Computed values

According to r2SCAN+rVV10, C16H16BrNO3 [P-1] has a quadrupole coupling size (Br) of 535 MHz and a highest NQR line (Br) of 268 MHz.
At the r2SCAN level, Sr2MgReN4 [P2_1/m] shows a quadrupole coupling size (Re) of 679 MHz and a highest NQR line (Re) of 184 MHz.
At the r2SCAN level, BaSrPdO3 [C2/m] shows a quadrupole coupling size (Sr) of 13.1 MHz and a highest NQR line (Sr) of 2.00 MHz.
At the r2SCAN level, Ta4GaP [P4/mcc] shows a quadrupole coupling size (Ga) of 29.5 MHz, a highest NQR line (Ga) of 14.8 MHz, a field gradient Vzz (P) of 6.69 ×10²¹ V/m² and a field gradient's asymmetry (P) of 0.00.